Computed values

Q: What does r2SCAN on r2SCAN+rVV10 geometries give for a surface Ge atom (bonded to H, Si and Ge, and to Si of the adsorbate; 1.5 Å below the adsorbate-free surface's top heavy atom) beside reacted SiH2I2 (split into H2ISi (on Ge) and I (on Si)) on Si<sub>0.5</sub>Ge<sub>0.5</sub>(100) passivated with OH on the Si end and H on the Ge end of every dimer, switching sides from one dimer to the next in the row (coverage 0.82 × 10¹⁴ cm⁻²) (remark: one random arrangement of the alloy; other products may be lower)?
A: The Bader charge on Ge in the ground state is 0.08 e and the atoms-in-molecules (AIM) charge on Ge with the core vacancy present and its charge counted is -0.43 e.

Q: What does r2SCAN on r2SCAN+rVV10 geometries give for a surface Ge atom (bonded to 3 Ge, and to Zr of the adsorbate; 0.4 Å below the adsorbate-free surface's top heavy atom) beside the adsorbed product of the step ZrCp(NMe2)3 → Zr(C5H5)(NMe2)2* + NMe2* on bare Ge(100), with buckled dimers (p(2×2)) (coverage 0.78 per nm²) (remark: the product may have lower forms)?
A: The Bader charge on Ge in the ground state is -0.31 e and the atoms-in-molecules (AIM) charge on Ge with the core vacancy present and its charge counted is -0.58 e.